When Ti$_3$W (Fm$\bar{3}$m) is calculated with vdW-DF-cx (remark: doubtful: it includes the strain energy of another functional's geometry), the ΔH$_{mix}$ from the Im$\bar{3}$m end members W and Ti is -37.43 meV atom⁻¹.